[r2SCAN+SOC] PdSbF6 in Fm-3m, (001)-oriented surface, 4.2 Å thick film: surface energy = 0.09 J/m2
[r²SCAN] Rh4PtAl5 in P4/mmm, (110) surface, 4.2 Å film: surface energy = 1.98 J/m2
[PET-OMat-S (machine-learned potential)] Ni2AuAgSn4 in C2/m, (010)-oriented surface, 6.1 Å thick film: surface energy = 0.79 J/m2
[HISS+SOC] BaPdP in P6_3/mmc, (11-20)-oriented surface, 8.3 Å thick film (remark: doubtful: it includes the strain energy of another functional's geometry): surface energy = 0.86 J/m2
[PBEsol] MoFe2Al in Fm-3m, (110)-oriented surface, 6.1 Å thick film (remark: not the ground state): surface energy = 2.62 J/m2
[LDA] ScAuIn in P-6m2, (11-20)-oriented surface, 4.7 Å thick film (remark: doubtful: it includes the strain energy of another functional's geometry): surface energy = 1.39 J/m2
[PBEsol] RuSn4 in Ccce, (110) surface, 5.5 Å film: surface energy = 0.64 J/m2
[HSE06] V4InC2As in P-6m2, (11-20)-oriented surface, 4.5 Å thick film (remark: doubtful: it includes the strain energy of another functional's geometry): surface energy = 2.19 J/m2